Calculated properties

| Formula | Space group | Functional | Remark | Formation enthalpy [eV atom⁻¹] |
|---|---|---|---|---|
| CdSbS₂Br | C2/m, No. 12 | r2SCAN+rVV10+SOC | - | -0.75 |
| Ca2AuZn3 | R-3m | PET-MAD-S 1.6 (machine-learned potential) | - | -0.43 |
| V₃IrRh₂ | C2/m, No. 12 | PET-OMat-S (machine-learned potential) | - | -0.42 |
| Mg₃Ti₂Ru | P4/mmm, No. 123 | PBEsol | - | -0.12 |
| Rb2In2As2O | C2/m | SevenNet-l3i5+D3(BJ) (machine-learned potential) | - | -0.72 |
| Cd₃Al₃SbAs₂Se₃ | Cm, No. 8 | r2SCAN | - | -0.64 |
| SrRuTeO₆ | P312, No. 149 | LDA | doubtful: it includes the strain energy of another functional's geometry | -1.87 |
| La₅YAu₄Zn₂ | I4mm, No. 107 | r2SCAN+SOC | - | -0.70 |
| Ga4Al3NAs6 | R3m | HSE06 | - | -0.41 |
| Fe2IrZn | P4/mmm | RPA@PBEsol | doubtful: it includes the strain energy of another functional's geometry | -0.13 |
| ordered Si₀.₅Ge₀.₁Sn₀.₄ | R3m, No. 160 | rev-vdW-DF2 | - | 0.14 |
| HfIrAl | F4̄3m, No. 216 | r2SCAN | - | -0.80 |